First-principles data

We ran PET-MAD-S 1.6 (machine-learned potential) on YAuZnAl2 in I4mm and found that its K0 is 92 GPa.
We ran rev-vdW-DF2 on Ti2NbZn in I4/mmm and found that its density of states N(E) averaged over approximately EF ± 0.2 eV is 1.100 states/eV per atom and its ⟨vF⟩ is 2.710 10⁵ m/s.